According to r²SCAN, SrTiO3 (Pm-3m, cubic) (cubic perovskite structure, in tension along [111], other stresses relaxed) (remark: in r2SCAN the structure is unstable, or nearly so, even before it's strained; run without spin, though a magnetic state lies lower at the highest stress) has a true stress in tension at 15% strain of 35.1 GPa, a true stress in tension at 17.5% strain of 39.3 GPa, a true stress in tension at 20% strain of 43.0 GPa, a true stress in tension at 22.5% strain of 46.4 GPa, a true stress in tension at 25% strain of 49.4 GPa and a true stress in tension at 27.5% strain of 52.1 GPa.

According to optB88-vdW//r2SCAN+rVV10, the reaction HfCp(NMe2)3 → C11H22HfN3* + H* (by C-H scission; HfCp(NMe2)3 = (cyclopentadienyl)tris(dimethylamido)hafnium) at a full inhibitor layer of methanethiol (bound by MeSH → CH3S* + ½ H2; 6.1 per nm²) on clean copper (111) surface (1.48 nm² cell) (remark: not checked against measurements; the inhibitors move aside, over an unknown barrier) has an E_TS relative to the separated reactants of 1.33 eV, an activation energy from the adsorbed state of 2.26 eV and a ΔE_TS, inhibited minus uninhibited surface, each at its best site of 1.87 eV.

According to RPBE//r2SCAN+rVV10, the reaction O-MoCl4* + BH3 → O-MoHCl3* + BH2Cl (ligand swap with a co-reactant; following O-H* + MoCl5 → O-MoCl4* + HCl; the grafted Mo is bonded to one O of the surface) on α-cristobalite SiO2(101) surface with a single-silanol density of 4.9 nm⁻² (1.63 nm² cell) (remark: not checked against measurements) has an activation barrier relative to the adsorbed state of 0.74 eV, an E_TS relative to separated reactants of 0.26 eV, a reverse barrier height with respect to the products in their adsorbed state of 0.33 eV and an overall reaction barrier, maximum energy rise from any state to a subsequent state, including product desorption of 0.74 eV.

According to r2SCAN+rVV10//rev-vdW-DF2, the reaction TiCpCl2* → TiCpCl* + Cl* on Si-terminated C54-TiSi2(111) (remark: the same calculation in rev-vdW-DF2 missed its lab check) has an activation energy from the adsorbed reactant of 0.28 eV.

At the ωB97M-V//r2SCAN+rVV10 level, MoO2Cl2 adsorbed on a full inhibitor layer of butylphosphonic acid (bound by BuPO3H2 + OH* → PC4H10O3* + H2O; 5.4 per nm²) on amorphous Al2O3 with 7.2 OH/nm² (1.11 nm² cell) (remark: not checked against measurements; one patch of a glass that a learned potential made; the reference layer relaxed to a lower form; the slab has a lower form) shows a molecular adsorption energy (negative if bound) of -0.52 eV.

At the HSE06 on r2SCAN geometries level, the 36 Ga atoms in indium gallium oxide (amorphous, 1 In per 1 Ga) (defect-free, quenched sample 2) (remark: such values missed their lab check; a learned potential made the glass) shows a mean absolute C_Q(⁷¹Ga) (all sites) of 18.2 MHz, a mean absolute ⁷¹Ga quadrupolar coupling constant C_Q over the 16 sites coordinated by 4 O atoms of 17.9 MHz and a mean absolute ⁷¹Ga quadrupolar coupling constant C_Q over the 19 sites coordinated by 5 O atoms of 19.0 MHz.

According to transition-state theory on r2SCAN+rVV10, the reaction [C2H6N]* + Ru(EtCp)(dmpd) → dmpd* + [C2H6N]Ru(EtCp)* (Ru(EtCp)(dmpd) = (2,4-dimethylpentadienyl)(ethylcyclopentadienyl)ruthenium) at a full inhibitor layer of bis(dimethylamino)dimethylsilane (bound by SiMe2(NMe2)2 → SiC4H12N* + C2H6N*; 1.1 per nm²), less one molecule per cell, on bare TiN(100) slab (1.78 nm² cell, gas at 10 Pa) (remark: not checked against measurements; a structure isn't fully relaxed; from a constrained structure, not a true saddle; its electronic state is in doubt; with estimated vibrations) has a log10 of the attempt frequency for reaction from the adsorbed state in s⁻¹ at 250 °C of 13.6 and a log10 k_fwd (k_fwd in s⁻¹, adsorbed reactant) at 250 °C of -23.7.

At the rev-vdW-DF2//r2SCAN+rVV10 level, the etch step (*Si)CF3 + HF(g) → *SiF + CHF3(g) (HF breaking the last C-Si back bond; once the site has reacted with 2 F2; C in place of the reacting Si atom) on Si(100)-(2×1):F with one F per dimer atom (1.18 nm² cell) (remark: not checked against measurements) shows an initial-state adsorption energy E_ad (negative for binding) of -0.29 eV.